When ScAlB₂N₄ (Pm) (on the lattice of GaAlB2N4) is calculated with PBE, the average nearest-neighbour interatomic distance is 1.631 Å and the mean Sc-site bond distance (CN = 4) is 1.962 Å.
We ran PBEsol on Pb₃Sn₂TiO₉ (Pm) (+1.6% biaxial strain in the (001) plane, other dimensions held) and found that its average nearest-neighbour interatomic distance is 2.069 Å, its minimum distance from Pb to its nearest neighbors is 2.357 Å and its largest Pb–ligand distance in the first coordination shell is 2.694 Å.
We ran PBE on CoAs₃ (Im-3) (on the lattice of CoP3) and found that its average nearest-neighbour interatomic distance is 2.187 Å and its mean As-site bond distance (CN = 4) is 2.296 Å.
We ran PBE on ordered Hf₀.₅Zr₀.₅Si (Pmc2₁) (+1.2% shear strain between [001] and [010]) and found that its average nearest-neighbour interatomic distance is 2.599 Å, its minimum distance from Zr to its nearest neighbors is 2.722 Å and its largest Zr–ligand distance in the first coordination shell is 2.930 Å.
We ran PBE+D3(BJ) on HfZrSe2Te2 (Pm) (+2% uniaxial strain along [010], other dimensions held) and found that its average nearest-neighbour interatomic distance is 2.737 Å, its minimum distance from Zr to its nearest neighbors is 2.679 Å and its largest Zr–ligand distance in the first coordination shell is 2.912 Å.
When a sheet of VWSe4 is calculated with PBE, the average nearest-neighbour interatomic distance is 2.521 Å, the vertical distance between the top and bottom atoms is 3.667 Å, the lattice parameter a is 3.238 Å, the lattice parameter b is 5.990 Å and the mean V-site bond distance (CN = 8) is 2.611 Å.
When ZrCrN₂ (P4/mmm) (on the lattice of ZrTiN2) is calculated with PBEsol, the average nearest-neighbour interatomic distance is 2.203 Å and the mean Cr-site bond distance (CN = 6) is 2.204 Å.
When RuCo2NiSi8 (R3m) (+2.25% biaxial strain in the (0001) plane, other dimensions held) is calculated with PBE, the average nearest-neighbour interatomic distance is 2.349 Å, the minimum distance from Ru to its nearest neighbors is 2.433 Å and the largest Ru–ligand distance in the first coordination shell is 2.568 Å.
When InSbNAs (P3m1) (on the lattice of InGaNAs) is calculated with PBE, the average nearest-neighbour interatomic distance is 2.270 Å and the mean Sb-site bond distance (CN = 3) is 2.182 Å.
We ran PBEsol on Zn₃S₂Se (P3m1) (+2% biaxial strain in the (0001) plane, other dimensions held) and found that its average nearest-neighbour interatomic distance is 2.366 Å, its minimum distance from S to its nearest neighbors is 2.333 Å and its largest S–ligand distance in the first coordination shell is 2.380 Å.
When AgCuTa₂O₆ (R32) (+1% uniaxial strain along [0001], other dimensions held) is calculated with PBEsol, the average nearest-neighbour interatomic distance is 2.031 Å, the minimum distance from Ag to its nearest neighbors is 2.264 Å and the largest Ag–ligand distance in the first coordination shell is 2.264 Å.
We ran PBEsol on Ga₅AlN₆ (P31m) (+4.5% biaxial strain in the (0001) plane, other dimensions held) and found that its average nearest-neighbour interatomic distance is 1.968 Å, its minimum distance from Al to its nearest neighbors is 1.927 Å and its largest Al–ligand distance in the first coordination shell is 1.959 Å.
We ran PBEsol on AgTiCo₆C₂ (P4/mmm) (on the lattice of MgTiCo6C2) and found that its average nearest-neighbour interatomic distance is 2.007 Å and its mean Ag-site bond distance (CN = 12) is 2.703 Å.
We ran PBEsol on Mg₃CuO₄ (Pm-3m) (on the lattice of Mg3CdO4) and found that its average nearest-neighbour interatomic distance is 2.199 Å and its mean Cu-site bond distance (CN = 6) is 2.199 Å.
When Cs₄RhCuC₄ (P-3m1) (+4.5% biaxial strain in the (11-20) plane, other dimensions held) is calculated with PBEsol, the average nearest-neighbour interatomic distance is 2.257 Å, the minimum distance from C to its nearest neighbors is 1.297 Å and the largest C–ligand distance in the first coordination shell is 1.297 Å.
When TaW₃S₇Se (P3m1) (+4.5% shear strain between [1-100] and [0001]) is calculated with PBE+D3(BJ), the average nearest-neighbour interatomic distance is 2.431 Å, the minimum distance from Ta to its nearest neighbors is 2.444 Å and the largest Ta–ligand distance in the first coordination shell is 2.450 Å.
We ran PBEsol on ordered Mg₀.₃₇₅Zn₀.₆₂₅O (P3m1) (+3% shear strain between [11-20] and [0001]) and found that its average nearest-neighbour interatomic distance is 1.969 Å, its minimum distance from O to its nearest neighbors is 1.960 Å and its largest O–ligand distance in the first coordination shell is 1.990 Å.
We ran r²SCAN on HgZn₃S₂Se₂ (Cm) (+1.5% uniaxial strain along [100], other dimensions held) and found that its average nearest-neighbour interatomic distance is 2.411 Å, its minimum distance from Hg to its nearest neighbors is 2.530 Å and its largest Hg–ligand distance in the first coordination shell is 2.636 Å.
We ran PBE on ScCu₂InO₄ (P-3m1) (+2% uniaxial strain along [1-100], other dimensions held) and found that its average nearest-neighbour interatomic distance is 1.934 Å, its minimum distance from Sc to its nearest neighbors is 2.160 Å and its largest Sc–ligand distance in the first coordination shell is 2.182 Å.
When BaTiO₃ (C222₁) (+2.4% biaxial strain in the (001) plane, other dimensions held) is calculated with PBEsol, the average nearest-neighbour interatomic distance is 2.078 Å, the minimum distance from Ba to its nearest neighbors is 2.786 Å and the largest Ba–ligand distance in the first coordination shell is 3.064 Å.
We ran r²SCAN on Ga₆AsSb₅ (Cm) (+1.5% shear strain between [001] and [010]) and found that its average nearest-neighbour interatomic distance is 2.589 Å, its minimum distance from As to its nearest neighbors is 2.489 Å and its largest As–ligand distance in the first coordination shell is 2.543 Å.
We ran PBE on NiSb2 (Pnnm) (+2.4% biaxial strain in the (001) plane, other dimensions held) and found that its average nearest-neighbour interatomic distance is 2.616 Å, its minimum distance from Ni to its nearest neighbors is 2.616 Å and its largest Ni–ligand distance in the first coordination shell is 2.629 Å.
We ran LDA on MnAu₃B₂C₂ (P-6m2) (on the lattice of MnRh3B2C2) and found that its average nearest-neighbour interatomic distance is 1.934 Å and its mean Au-site bond distance (CN = 6) is 2.186 Å.
We ran PBE on HgCdC₂O₆ (R-3) (on the lattice of HgZnC2O6) and found that its average nearest-neighbour interatomic distance is 1.487 Å and its mean Cd-site bond distance (CN = 6) is 2.239 Å.